| Crystal | Space group | System | Functional | V/N [Å³ per atom] |
|---|---|---|---|---|
| cubic AuBe₂ | #227 | - | r²SCAN | 10.9 |
| tetragonal Y₂SiMoO₈ | #82 | (001) biaxial strain, ε = +1.2% | GGA-PBEsol | 11.6 |
| rhombohedral TeS₂ | #166 | uniaxial strain ε = +3.6% along [112̄0] | rev-vdW-DF2 | 25.2 |
| NiO2 | R-3m | - | r2SCAN+D3(BJ) | 9.8 |